Compound & Space group & Case & Functional & Median free path (heat carriers) [nm] & Median speed (heat carriers) [km/s] & Median lifetime (heat carriers) [ps] \\
\hline
La2LiRbSe4 & Cmcm, no. 63 & 300 K & r2SCAN+rVV10 & 22 & 1.7 & 11 \\
Sr5As4 & Cmce, no. 64 & 600 K & r2SCAN+rVV10 & 9.8 & 2.1 & 3.5 \\
Y3MnGaS7 & P63 & at 600 K & r²SCAN & 17 & 2.7 & 4.9 \\
NaGeSbO5 & C2/c & at 600 K & r²SCAN & 6.2 & 2.9 & 1.7 \\